First-principles data

crystal & system & theory & remark & result \\
\hline
bare Cu(111) & ordered monolayer of the carboxylic acid C11H5F17O2 (R-COOH → RCOO* + ½ H2, R = 1H,1H,2H,2H-perfluorodecyl), 3.04 molecules per nm², 1 per cell & r2SCAN+rVV10 on rev-vdW-DF2 geometries & this kind of calculation missed its lab check; such changes were mostly too negative & coating-induced work function change 0.83 eV \\
clean (100) facet of TiN & ordered monolayer of the thiol C8H18S (R-SH → RS* + ½ H2, R = octyl), areal density 3.2 nm⁻², 2-molecule supercell & rev-vdW-DF2 & this kind of calculation missed its lab check; such changes were mostly too negative & coating-induced work function change 0.96 eV \\
clean TiO$_{2}$ anatase (101) & ordered monolayer of the thiol C12H10S (R-SH → RS* + H*, R = biphenyl-4-yl, H* on a surface anion), areal density 2.58 nm⁻², 1-molecule supercell & optB88-vdW on rev-vdW-DF2 geometries & this kind of calculation missed its lab check; such changes were mostly too negative & ΔWF upon coating (vacuum-level offset, band bending not included) -0.42 eV \\
bare (110)-oriented molybdenum surface & ordered monolayer of the thiol C12H23F3S (R-SH → RS* + ½ H2, R = 12,12,12-trifluorododecyl), areal density 4.09 nm⁻², 2-molecule supercell & optB88-vdW on rev-vdW-DF2 geometries & this kind of calculation missed its lab check; such changes were mostly too negative; noisy by about 0.05 eV & coating-induced work function change -0.58 eV \\